DFT results

Task: estimate the ωB97X-D3(BJ) result for gaseous BBr2I (name: dibromoiodoborane).
Answer: zero-point vibrational energy 0.158 eV

Q: What does ωB97X-D3(BJ) give for gaseous CH2=CMeCOOMe⁺ (doublet, cation of: methyl methacrylate)?
A: The zero-point vibrational energy is 3.314 eV.

Q: What does ωB97X-D3(BJ) give for gaseous Ni(CO)(PMe3)⁺ (doublet, cation of: carbonyl(trimethylphosphine)nickel)?
A: The zero-point vibrational energy is 3.362 eV.

Q: What does ωB97X-D3(BJ) give for gaseous MoO2HCl⁻ (doublet, anion of: chlorohydridodioxomolybdenum)?
A: The zero-point vibrational energy is 0.374 eV, the min. harmonic vib. freq. is 153 cm⁻¹ and the highest vibrational frequency in the harmonic approximation is 1875 cm⁻¹.